Simulation summary

Calculations on the (001) surface of HfZrN2 in I41/amd (4.6 Å film) with DFT (r2SCAN) (remark: doubtful: it includes the strain energy of another functional's geometry) yield a surface energy of 1.69 J/m2.